Calculated properties

According to r²SCAN, VRuCo2 in P4/mmm, no. 123 (remark: without LO-TO splitting) has a highest zone-center phonon of 246 cm⁻¹.
According to HSE06, La6Sb3Se2S in C2/m (-1.5% uniaxial strain along [010]) has a volume of 30.8 Å³ per atom.